Task: estimate the r2SCAN+rVV10 result for a surface Al atom (bonded to 3 N, and to O of the adsorbate; 0.1 Å above the adsorbate-free surface's top heavy atom; one of 2 alike) beside reacted acetylacetone (enol) (split into C5H7O2 (on Al and N) and H (on N)) on clean AlN(10-10) (adsorption density 1.08 nm⁻²) (remark: other products may be lower).
Answer: shortest Al–N bond 1.88 angstrom, max. Al-N bond distance 1.90 angstrom and Al–O(ads) bond length 1.75 angstrom